First-principles data

crystal & space group & system & functional & remark & result \\
\hline
gaseous CH2 & - & name: methylene & binary-encounter-Bethe (BEB) theory on Hartree-Fock orbitals with an ωB97M-V threshold & not checked against measurements & k$_{iz}$ (Maxwellian, T$_{e}$ = 2 eV) 6.3e-17 m³/s; k$_{iz}$ (Maxwellian, T$_{e}$ = 3 eV) 5.3e-16 m³/s; k$_{iz}$ (Maxwellian, T$_{e}$ = 5 eV) 3.5e-15 m³/s; k$_{iz}$ (Maxwellian, T$_{e}$ = 10 eV) 1.9e-14 m³/s \\
electron-induced heterolysis C$_{2}$F$_{3}$Cl → CFCl⁺ + CF$_{2}$⁻ in the gas phase & - & parent molecule: chlorotrifluoroethylene & B2GP-PLYP-D3(BJ)//ωB97X-D3(BJ) & not checked against measurements & thermochemical onset at 0 K 13.35 eV \\
tetragonal (P42/nmc) HfO2 with Mg on 3.12% of the cation sites and compensating vacancies on 1.56% of the O sites & - & clamped to the polar phase's (111) plane at +1% biaxial strain, in its own lowest orientation, one quasi-random Hf31MgO63 cell & PBEsol & not checked against measurements; the tetragonal cell is distorted, and is tetragonal only on average & shortest cell edge in the pseudocubic setting 5.055 Å; intermediate pseudocubic lattice constant 5.081 Å; max(a$_{pc}$, b$_{pc}$, c$_{pc}$) 5.175 Å \\
amorphous Ga-Zn oxide (Ga:Zn = 2:1) & - & Zn atom (bonded to 4 O; 2.45 Å from the defect) at interstitial H (charge +1; as a hydroxyl; nearest metals Ga at 2.4 Å, Zn at 2.5 Å, Ga at 2.7 Å, Ga at 2.8 Å and Zn at 2.8 Å) & LAK on r²SCAN geometries & such values missed their lab check; a learned potential made the glass & ⁶⁷Zn quadrupole coupling C_Q (eQV_zz/h) 19.6 MHz \\
gas-phase dissociative electron attachment e⁻ + c-Si6H12 → H11Si6⁻ (SMILES [SiH]1[SiH2][SiH2][SiH2][SiH2][SiH2]1) + H & - & parent molecule: cyclohexasilane & r²SCAN-D4//ωB97X-D3(BJ) & not checked against measurements & thermochemical onset at 0 K 1.10 eV \\
zirconium orthosilicate & I4$_{1}$/amd, tetragonal & interstitial Na atom (Na$_{\mathrm{i}}$) & r²SCAN & a lower state may be missing & N$_{unpaired}$ (q = +1) 0.0; N$_{unpaired}$ (q = 0) 1; local magnetic moment on the Na atom in charge state 0, within its PAW sphere 0.01 μ_B \\
additional potassium atom in the amorphous Si$_{2}$N$_{2}$O matrix & - & Fermi level at mid-gap & r²SCAN & not checked against measurements; a learned potential made the glass; the guest binds to a flaw of the glass in some cells & minimum-energy charge state q 1 e \\
Hf$_{0.5}$Zr$_{0.5}$O$_{2}$ (polar orthorhombic Pca2₁) doped with Y on 6.25% of the cation sublattice and charge-balanced by vacancies on 1.56% of O sites & - & (001) film at +2% biaxial strain, one quasi-random Hf15Zr15Y2O63 cell, uniform polarization reversal with the polar and spacer layers swapping roles & r²SCAN+rVV10 & not checked against measurements; the path passes a structure below both polar states; probably an upper bound & switching barrier E$_{b}$ 19.8 meV per formula unit \\
hydrogenated amorphous SiC with 42 atomic percent hydrogen (simulated as Si$_{40}$C$_{44}$H$_{60}$) & - & one Ar atom, at one cell's bottleneck, centred 1.6 Å from the nearest atom of the undisturbed glass, closest contact Ar to H 2.02 Å & r²SCAN on r²SCAN+rVV10 geometries & not checked against measurements; the glass is a bond-switching model & activation energy for permeation, from the gas phase to the top of the easiest path through the glass 1.59 eV; percolation barrier for diffusion through the glass, measured from the deepest site 1.30 eV \\
[Al(C$_{2}$H$_{3}$O$_{3}$)(H$_{2}$O)$_{4}$]²⁺(aq) & - & octahedral, singlet, ligand bound by 1 alcohol OH and 1 carboxyl O, protonated at coordinated alcohol O; ligand, in any protonation state: glycolate & ωB97M-V/SMD//B3LYP-D4 with 12 explicit outer waters & - & total intrinsic atomic orbital (IAO) charge on the outer waters 0.76 e \\
θ-Ga$_{2}$Cu & - & (111) top surface, current in that plane and perpendicular to [1-10], single crystal with fully diffuse surfaces & r²SCAN + a Boltzmann size-effect model & not checked against measurements; its bulk resistivity comes from a calculation that missed its lab check & line resistivity at 295 K (5 nm CD, aspect ratio 1) 33.8 μΩ-cm; line resistivity at 295 K (10 nm CD, aspect ratio 1) 21.3 μΩ-cm; line resistivity at 295 K (20 nm CD, aspect ratio 1) 15.0 μΩ-cm \\
hafnia & - & O PKA, monoclinic baddeleyite structure, axes a < b < c, β = 99°, bonded to 4 Hf, 192-atom cell at 0 K, kicked along [0.17 -1 0.28], 30° from pointing at a bonded neighbour, on a line that passes 1.1 Å from the Hf atom 1.9 Å ahead, one trajectory after a recoil of 35.7 eV & HSE06 on r²SCAN geometries & not checked against measurements & trajectory's peak potential energy above that of the defect-free crystal 24.49 eV \\
gas-phase reaction Mo(PF3)4 → Mo(PF3)3 + PF3 & - & - & r²SCAN-D4//PBE0-D3(BJ) & this method missed its lab check & DH_298 (bond dissociation enthalpy) 150.9 kJ mol⁻¹ \\
tetragonal (P42/nmc) Hf$_{0.5}$Zr$_{0.5}$O$_{2}$:Zn with Zn at a cation-site fraction of 6.25% and compensating V_O at an O-site fraction of 3.12% & - & stress-free, one quasi-random Hf15Zr15Zn2O62 cell & r²SCAN+rVV10 & not checked against measurements & theoretical band gap (counting any defect levels) 4.46 eV \\
aluminum oxide & R$\bar{3}$c, rhombohedral & corundum-type structure, in uniaxial strain normal to (10-10), lateral lattice held & r²SCAN & - & true stress σ at a tensile strain of 1.2% 5.78 GPa; true stress σ at a tensile strain of 3% 13.7 GPa; true stress σ at a tensile strain of 6% 24.8 GPa; true stress σ at a tensile strain of 9% 33.4 GPa; true stress σ at a tensile strain of 12% 38.0 GPa; true stress σ at a tensile strain of 13.4% 38.5 GPa \\
amorphous 3:1:2 indium-gallium-zinc oxide & - & O atom (bonded to 3 In and 1 Zn at 2.07 to 2.31 Å), defect-free, quenched sample 2 & r²SCAN with semicore states & such values missed their lab check; a learned potential made the glass; the sign means little, as η is near 1 & oxygen-17 quadrupolar coupling C_Q -2.51 MHz \\
ferroelectric o-phase (Pca21) Hf$_{0.5}$Zr$_{0.5}$O$_{2}$ (111) layer between two grounded Ru (0001) contacts & - & 6 cation planes thick, ordered alloy, hcp Ru strained to fit the film, abrupt single-domain model, polarization counted from cubic fluorite, with Si in place of all the outermost cations at its top interface, at the top electrode & LDA on r²SCAN+rVV10 geometries & the same calculation in r2SCAN+rVV10 missed its lab check; includes any change in the interface's bonding & n-type SBH difference between polarization states (away from minus toward the electrode) -0.59 eV \\
normal In-O bond near the amorphous SiO$_{2}$/amorphous InGaZnO$_{4}$ interface (model 2) & - & 0.4 Å into the amorphous SiO2 from interface 1, total charge 0, reaction: among the atoms of In-O + H2, a step that breaks H-H and forms In-H and O-H & RPBE & one path at one site in one model; a more direct path may be much lower; not checked against measurements & E$_{TS}$ − E(site⁰) − E(H$_{2}$, gas) 2.10 eV \\
gas-phase reaction cyclo[CHCHCHCHCHCHCHCH] → cyclo[CCHCHCCHCHCHCH] + H2 & - & - & PBE0-D3(BJ) & the same calculation in ωB97M-V missed its lab check on main-group barriers & one-step enthalpy of activation, 298 K 454.6 kJ mol⁻¹; one-step entropy of activation (298 K, 1 bar) 3 J/(mol K) \\
amorphous 5:1:6 indium-gallium-zinc oxide & - & H atom (neighbours In at 2.01 Å (which has 5 O), In at 2.02 Å (5 O); nearest O at 2.58 and 2.76 Å) at an O vacancy holding two H (charge 0; as two H on metals; the missing O was bonded to 3 In; nearest metals In at 2.0 Å, In at 2.4 Å, In at 2.5 Å, In at 2.6 Å and In at 3.1 Å) & r²SCAN & such values missed their lab check, which had only other elements; a learned potential made the glass; includes a lasting rearrangement of the glass & ²H quadrupole coupling constant C_Q 0.040 MHz; quadrupole asymmetry parameter η 0.20 \\
silicon & - & interstitial F atom (F$_{\mathrm{i}}$), charge +1, atom: Si with 1 F at 1.75 Å and 3 Si at 2.33 Å, 1.7 Å from the defect & r²SCAN ΔSCF & such values missed their lab check; one k-point can split like atoms by about 0.3 eV; the frozen core may make Si's shifts 10 to 20% too large & E$_{B}$(Si 2p) − E$_{B}$(Si 2p, perfect crystal) 1.60 eV; initial-state contribution to the Si 2p core-level shift relative to the perfect crystal 1.45 eV; final-state relaxation contribution to the Si 2p BE shift from the perfect-lattice value 0.15 eV \\
zinc-blende aluminium phosphide & - & interstitial O atom (O$_{\mathrm{i}}$), charge -2, no free-carrier scattering & PBEsol (partly with r²SCAN force constants) + T-matrix and Boltzmann transport & the same calculation in r2SCAN missed its lab check on dopants that give free carriers; the defect's scattering is probably a little low & phonon thermal conductivity at 300 K and a defect density of 1 × 10¹⁷ cm⁻³ 82.5 W/m-K; k$_{L}$ (300 K, defect conc. 1e18 cm⁻³) 81.6 W/m-K; κ$_{lat}$(300 K) at a defect concentration of 1×10¹⁹ cm⁻³ 73.3 W/m-K; 300 K lattice thermal conductivity at a defect density of 1E20 cm-3 43.3 W/m-K; lattice thermal conductivity (LTC) with 1 × 10^21 defects/cm^3 at T = 300 K 16.5 W/m-K \\
gallium(III) phosphide & - & vacancy-H pair (V$_{\mathrm{Ga}}$–H$_{\mathrm{i}}$), in its lowest form at each charge & DD-r²SCAN & not checked against measurements & V$_{rel}$ (q = -1, E$_{F}$ = VBM) -4.4 Å3; relaxation volume ΔV$_{rel}$ of the -1 charge state, Fermi energy at the conduction band edge -1.5 Å3; min. slope of formation energy vs. (001) biaxial tensile strain across orientational variants of the defect, q = -1, E$_{F}$ = VBM 4 meV/%; (dE_f/dε_∥)_max over orientations, (001) biaxial strain, tension positive, q = -1, E$_{F}$ = E$_{VBM}$ 41 meV/%; strain derivative of the defect formation energy for uniaxial stress along [110] (tensile strain positive), charge state -1, E$_{F}$ at the VBM, minimum over defect orientations -17 meV/%; strain coefficient of the formation energy (tension positive) for uniaxial loading along [110] with free lateral relaxation, most positive over orientations, charge -1, Fermi level at E$_{V}$ 33 meV/% \\
clean Al(111) surface after uptake of 7.3 Br atoms/nm² & - & 0.83 nm² cell & rev-vdW-DF2//r²SCAN+rVV10 & a rebuilt layer, which a real surface needn't reach; r2SCAN+rVV10 missed its lab check on level shifts & Φ 5.72 eV; modification-induced work function change, ΔΦ 1.48 eV \\